First-principles data

We ran r²SCAN+rVV10//rev-vdW-DF2 on the surface reaction CH$_{3}$CH$_{2}$CH$_{2}$CH$_{3}$* → CH$_{3}$CH$_{2}$CH$_{2}$CH$_{2}$* + H* over η2-CuAl(001) (Al/Cu termination, b < c < a setting) (remark: the same calculation in rev-vdW-DF2 missed its lab check) and found that its transition-state energy relative to the adsorbed reactant is 1.44 eV and its E$_{a}$,app (from the gas-phase reactant) is 1.04 eV.

When a strontium-on-hafnium substitution adjacent to an oxygen vacancy in polar orthorhombic HfO$_{2}$ (Pca2$_{1}$) (charge +1, spin 1/2, on the O site with 3 Hf at a mean 2.10 Å, about C1 symmetry, nucleus: O with 3 Hf at 2.07 to 2.81 Å, 1 O at 2.19 Å and 1 Sr at 2.67 Å, with the most spin) is calculated with r²SCAN on HSE06 geometries (remark: this charge is never the stable one; the electron may be partly the host's own), the ¹⁷O quadrupole coupling constant is -8.07 MHz and the integrated spin magnetization in the atom's Voronoi volume is 0.485 electrons.